Calculations on a free-standing Hf₀.₅Zr₀.₅O₂ slab (parent phase: monoclinic P21/c, orientation: (001), cation layers: 6) (2×1 cell with Hf and Zr in alternating planes, unpassivated surfaces, 2 Nd replacing Hf and 1 O vacancy per 53-Å² cell, dopants in the outer cation layer at the side with the lower vacuum level before doping) with r²SCAN+rVV10 (remark: not checked against measurements; includes a lasting rearrangement of the host) yield an average effective coordination number of Nd of 4.7, a mean Nd bond distance of 2.330 Å, an average Bader charge on the neodymium atoms of 2.16 e, a min. Nd–Nd pair distance of 4.58 Å, a minimum distance r_min from Nd to the O vacancy site of 2.32 Å and a change in bond vectors far from the dopant atoms (mean) of 0.02 Å.